First-principles data

- ordered InP₀.₃₇₅As₀.₆₂₅ (space group Cm, monoclinic), Pb_In (site 6 of 6), substitution level 1/16: r2SCAN+rVV10 energy of substitution 1.47 eV
- ordered W₀.₅Mo₀.₅, (100)-oriented film, ≈8 Å thick, Mo → Ta substitution at the outermost Mo sites: PBEsol density of states within about 0.2 eV of the Fermi energy 0.882 states/eV per atom
- Sr2CuO3 (space group Immm), Zr substituting for Cu, 1 in 5: r2SCAN lattice constant a 3.511 Å, b-axis length 3.975 Å, unit-cell parameter c 12.85 Å, average distance from the dopant site to its 4 nearest neighbors 2.033 Å, relative change in mean atomic volume 3.309 %
- Pt2PdGe (space group Fmmm), neutral Pt vacancy (13-fold site), 32-atom cell, from the pure elements: r2SCAN+SOC defect formation enthalpy ΔHf 0.72 eV
- MgY2HfO6 (space group R3), Se substituting for O (site 1 of 2), 1 in 24: PBEsol theoretical widest gap in the density of states around EF 3.767 eV, theoretical energy of the lowest unoccupied state relative to the highest occupied state 3.767 eV
- PtSrBaO₃ (space group C2/m, monoclinic): PBEsol (remark: without LO-TO splitting) highest Γ-point phonon frequency 621 cm^-1
- ZrTiAu6 (space group C2/m): LDA density of states within about 0.4 eV of the Fermi energy 0.634 states/eV per atom
- Na₂KPO₃S (space group Cm, monoclinic), Sb_S, substitution level 1/4: DD-r2SCANH (remark: doubtful) theoretical widest gap in the density of states around EF 2.997 eV
- In3Ga5P8 (space group Fmm2), Si substituting for Ga (site 3 of 4), 20% Si: HSE06 theoretical widest gap in the density of states around EF 1.551 eV, theoretical energy of the lowest unoccupied state relative to the highest occupied state 0.000 eV
- CaV2O5 (space group P21/m), Ir substituting for Ca, 1 in 4: r2SCAN+rVV10 net spin magnetisation per cell 1 Bohr magnetons, maximum atom-resolved spin moment 0.780 Bohr magnetons
- SrAgBi (space group F-43m), (110) surface, 5.0 Å film: HSE06 ionization potential (IP) 3.55 eV
- SnGe₅Si₈ (space group R3m, rhombohedral), Ge_Si⁰ (site 1 of 8), supercell of 42 atoms: HSE06 density of states within about 0.4 eV of the Fermi energy 0.049 states/eV per atom
- LiCNS (space group Pnma, orthorhombic), (0 1 0) face, film thickness 3.6 Å: PBEsol ionization potential (IP) 6.54 eV
- Ti₂Sr₂As₂OF₂ (space group I4/mmm, tetragonal), (1 0 0) face, film thickness 6.0 Å: PET-OMat-S (machine-learned potential) E_surf 0.93 J m-2
- Co₂Sb₃ (space group R-3c, rhombohedral), (10-11) face, film thickness 7.9 Å: r2SCAN+rVV10 WF 4.73 eV
- PtCu6 (space group R-3m), neutral Cu vacancy (site 1 of 3), 28-atom cell: SG4 density of states within about 0.4 eV of the Fermi energy 0.328 states/eV per atom
- Fe2Co3 (space group R-3m), (0001) surface, 4.0 Å film: WC (remark: doubtful: it includes the strain energy of another functional's geometry) E_surf 2.99 J m-2
- Ca3La2 (space group R-3m), neutral La vacancy, 35-atom cell: PBEsol density of states within about 0.4 eV of the Fermi energy 1.406 states/eV per atom
- Pt₃Ru (space group P4/mmm, tetragonal), (1 1 0) face, film thickness 3.9 Å: r2SCAN WF 5.66 eV
- Ni₄CaO₈ (space group R-3m, rhombohedral), P_O (site 2 of 2), x_P = 12.5%: r2SCAN (remark: doubtful: the cells may differ in a second way, such as a distortion that only some of them made, so their differences needn't come from the stated change) maximum atom-resolved spin moment 0.819 Bohr magnetons
- AuPd₃YB (space group P6/mmm, hexagonal), Ca_Y (18-fold site), substitution level 1/6: HSE06 (remark: doubtful: it includes the strain energy of another functional's geometry) energy of substitution 0.44 eV
- GaLa₂Si₃ (space group Fmmm, orthorhombic): HSE06 enthalpy of formation -0.72 eV per atom
- MnSr₂O₃Cl (space group P4/nmm, tetragonal), (1 0 0) face, film thickness 7.7 Å: r2SCAN+rVV10 (remark: doubtful: it includes the strain energy of another functional's geometry) E_surf 0.98 J m-2
- Ni₃W (space group Pm-3n, cubic): r2SCAN+rVV10 enthalpy of formation -0.02 eV per atom
- Ag₅AuTe₈ (space group I-4, tetragonal), Auᵢ⁰, supercell of 28 atoms: HSE06 theoretical energy of the lowest unoccupied state relative to the highest occupied state 0.000 eV
- Co₂RhNb (space group P4/mmm, tetragonal), Nb_Rh⁰, 32-atom cell, chemical potentials of the pure elements: r2SCAN+SOC defect formation enthalpy ΔHf 1.53 eV
- SnFeRuZr (space group F-43m, cubic), (1 1 0) face, film thickness 4.4 Å: r2SCAN+rVV10 density of states within about 0.2 eV of the Fermi energy 0.898 states/eV per atom, DOS spin polarization near EF -33.04 %, maximum atom-resolved spin moment 2.546 Bohr magnetons
- SnAu₈ (space group I4/mmm, tetragonal): r2SCAN lattice constant a 8.917 Å, unit-cell parameter c 4.100 Å
- VTi₂Hf₂Se₁₀ (space group C2/m, monoclinic): HSE06+D3(BJ) theoretical Eg 0.00 eV
- IrFe₃Sc₂ (space group R-3m, rhombohedral), Fe_Sc⁰, 24-atom cell, chemical potentials of the pure elements: r2SCAN defect formation enthalpy ΔHf 1.53 eV
- MoTiW₂Se₈ (space group Pmm2, orthorhombic), Te_Se (next to 1 Ti and 2 W), substitution level 1/16: HSEsol+SOC (remark: doubtful: the average over energy may be far from the value at the Fermi level itself, and can even change the other way) density of states within about 0.4 eV of the Fermi energy 0.204 states/eV per atom
- ordered Ga₀.₆Al₀.₄P (space group C2, monoclinic): r2SCAN+SOC theoretical widest gap in the density of states around EF 1.889 eV, theoretical energy of the lowest unoccupied state relative to the highest occupied state 1.889 eV